- InGa7Sb8 (F-43m), holes: HSE06 + SOC thermopower at 900 K for a doping level of 1e+18 cm⁻³ 63 μV K⁻¹, thermopower at 900 K for a doping level of 1e+19 cm⁻³ 338 μV K⁻¹, thermopower at 900 K for a doping level of 1e+20 cm⁻³ 175 μV K⁻¹
- arsenopyrite-type cobalt diantimonide, electrons as charge carriers: HSE06 + SOC thermopower at 900 K for a doping level of 1e+18 cm⁻³ 4 μV K⁻¹, thermopower at 900 K for a doping level of 1e+19 cm⁻³ 3 μV K⁻¹, thermopower at 900 K for a doping level of 1e+20 cm⁻³ -8 μV K⁻¹, thermopower at 900 K for a doping level of 1e+21 cm⁻³ -73 μV K⁻¹
- triclinic As6O11Sr2 (P1), electrons as charge carriers: HSE06 + SOC thermopower at 900 K for a doping level of 1e+18 cm⁻³ -729 μV K⁻¹, thermopower at 900 K for a doping level of 1e+19 cm⁻³ -531 μV K⁻¹, thermopower at 900 K for a doping level of 1e+20 cm⁻³ -332 μV K⁻¹, thermopower at 900 K for a doping level of 1e+21 cm⁻³ -132 μV K⁻¹
- Pd2As (Cmc21), holes: r2SCAN + SOC (remark: The undoped crystal's own electrons and holes change the coefficient by 10 μV/K or more up to 10²¹ per cm³ at 300 K, up to 10²¹ at 600 K and up to 10²¹ at 900 K, and the second set's often at heavier doping and lower temperature too. Those values, of which some even have their sign reversed, hang on the overlap, and on giving electrons and holes the same relaxation time. r2SCAN can close a real gap. HSE06 gives these bands no gap) thermopower at 900 K for a doping level of 1e+18 cm⁻³ 0 μV K⁻¹, thermopower at 900 K for a doping level of 1e+19 cm⁻³ 0 μV K⁻¹, thermopower at 900 K for a doping level of 1e+20 cm⁻³ 1 μV K⁻¹, thermopower at 900 K for a doping level of 1e+21 cm⁻³ 6 μV K⁻¹
- hexagonal Bi2Ge3O9 (P63/m), electrons as charge carriers: HSE06 + SOC thermopower at 900 K for a doping level of 1e+18 cm⁻³ -707 μV K⁻¹, thermopower at 900 K for a doping level of 1e+19 cm⁻³ -509 μV K⁻¹, thermopower at 900 K for a doping level of 1e+20 cm⁻³ -313 μV K⁻¹, thermopower at 900 K for a doping level of 1e+21 cm⁻³ -130 μV K⁻¹
- triclinic AuO8RbS2 (P-1), electrons as charge carriers: r2SCAN + SOC (remark: The electrons are so heavy that they may hop rather than move in bands, which the calculation assumes) thermopower at 900 K for a doping level of 1e+18 cm⁻³ -808 μV K⁻¹, thermopower at 900 K for a doping level of 1e+19 cm⁻³ -609 μV K⁻¹, thermopower at 900 K for a doping level of 1e+20 cm⁻³ -410 μV K⁻¹, thermopower at 900 K for a doping level of 1e+21 cm⁻³ -205 μV K⁻¹
- In(TeO3)F (P21/c), electrons: HSE06 + SOC thermopower at 900 K for a doping level of 1e+18 cm⁻³ -720 μV K⁻¹, thermopower at 900 K for a doping level of 1e+19 cm⁻³ -522 μV K⁻¹, thermopower at 900 K for a doping level of 1e+20 cm⁻³ -324 μV K⁻¹, thermopower at 900 K for a doping level of 1e+21 cm⁻³ -136 μV K⁻¹
- CaGe4O9 (C2), electrons: r2SCAN + SOC thermopower at 900 K for a doping level of 1e+18 cm⁻³ -508 μV K⁻¹, thermopower at 900 K for a doping level of 1e+19 cm⁻³ -312 μV K⁻¹, thermopower at 900 K for a doping level of 1e+20 cm⁻³ -136 μV K⁻¹
- monoclinic Mg2P3Sr2 (C2/m), valence-band holes: HSE06 + SOC thermopower at 900 K for a doping level of 1e+18 cm⁻³ 597 μV K⁻¹, thermopower at 900 K for a doping level of 1e+19 cm⁻³ 429 μV K⁻¹, thermopower at 900 K for a doping level of 1e+20 cm⁻³ 233 μV K⁻¹, thermopower at 900 K for a doping level of 1e+21 cm⁻³ 46 μV K⁻¹
- orthorhombic LaOS (Cmce), valence-band holes: HSE06 + SOC thermopower at 900 K for a doping level of 1e+18 cm⁻³ 649 μV K⁻¹, thermopower at 900 K for a doping level of 1e+19 cm⁻³ 450 μV K⁻¹, thermopower at 900 K for a doping level of 1e+20 cm⁻³ 252 μV K⁻¹, thermopower at 900 K for a doping level of 1e+21 cm⁻³ 69 μV K⁻¹
- orthorhombic Sn4SrTe5 (Immm), electrons as charge carriers: r2SCAN + SOC (remark: The undoped crystal's own electrons and holes change the coefficient by 10 μV/K or more up to 10¹⁸ per cm³ at 600 K and up to 10¹⁹ at 900 K, and the second set's often at heavier doping and lower temperature too. Those values hang on the gap, and on giving electrons and holes the same relaxation time. r2SCAN usually makes a gap too narrow. HSE06 gives these bands a gap of 0.48 eV) thermopower at 900 K for a doping level of 1e+18 cm⁻³ -43 μV K⁻¹, thermopower at 900 K for a doping level of 1e+19 cm⁻³ -296 μV K⁻¹, thermopower at 900 K for a doping level of 1e+20 cm⁻³ -248 μV K⁻¹, thermopower at 900 K for a doping level of 1e+21 cm⁻³ -127 μV K⁻¹
- tetragonal MgSe4SnZn (I-4), valence-band holes: r2SCAN + SOC thermopower at 900 K for a doping level of 1e+18 cm⁻³ 726 μV K⁻¹, thermopower at 900 K for a doping level of 1e+19 cm⁻³ 528 μV K⁻¹, thermopower at 900 K for a doping level of 1e+20 cm⁻³ 334 μV K⁻¹, thermopower at 900 K for a doping level of 1e+21 cm⁻³ 162 μV K⁻¹